Simulation summary

formula & space group & system & method & theoretical electronic band gap [eV] \\
\hline
MnCrNb2 & Fm-3m, cubic & (110) slab, slab thickness = 4.3 Å & MGGAC & 0.00 \\
In3Hg2ZnBa6 & Immm, orthorhombic & - & DFT (r2SCAN) & 0.00 \\